| Crystal | System | Functional | Remark | Result |
|---|---|---|---|---|
| isolated neutral Sc–Sr atom pair | lowest potential curve found, separated-atom asymptote set to zero | scalar-relativistic r2SCAN | not checked against measurements | interaction energy at a separation of 0.25 Å 8538.7 eV; interaction energy at a separation of 0.3 Å 5614.6 eV; interaction energy at a separation of 0.35 Å 3914.0 eV; interaction energy at a separation of 0.4 Å 2701.9 eV; interaction energy at a separation of 0.45 Å 1912.4 eV; interaction energy at a separation of 0.5 Å 1400.0 eV |
| the product complex of the gas-phase ligand exchange AlF3 + AlH3 → AlHF2 + AlH2F | singlet | ωB97X-D3(BJ) | - | distance between the Al and F atoms that become bonded in the reaction 1.84 Å; Al–F Mayer BO (bond made in the reaction) 0.56 |
| V_N defect in the interface region of Si<sub>4</sub>O<sub>5</sub>N<sub>2</sub> on Si(001) | a-Si<sub>4</sub>O<sub>5</sub>N<sub>2</sub> side, 1.7 Å from interface 1, site with 3 Si nearest neighbors | HSE06 hybrid DFT | one site in one model; a metastable level; a lower state of another sort isn't counted; not converged with the cell's size; this method missed its lab check | thermodynamic charge-state transition energy (0/-1) from the top of the silicon valence band 0.28 eV; depth of the (0/-1) transition level below the Si conduction band edge 0.84 eV; ε(0/-1) − E<sub>VBM</sub>, a-Si<sub>4</sub>O<sub>5</sub>N<sub>2</sub> 2.73 eV; thermodynamic transition level (0/-1), energy below the conduction band minimum of amorphous Si<sub>4</sub>O<sub>5</sub>N<sub>2</sub> 3.28 eV |
| Si0.5Ge0.5(100)-(2×1), with one F on each dimer atom | etch step F2(g) → F (on a further Ge) + F (on the site's own Ge), with none of the surface's bonds parted (the first reaction of F2 near the Ge-Si dimer bond of (*Ge)2(*SiF)GeF), 1.22 nm² cell | r2SCAN+rVV10 | one random arrangement of the alloy | zero-point energy change upon adsorption prior to reaction 0.03 eV |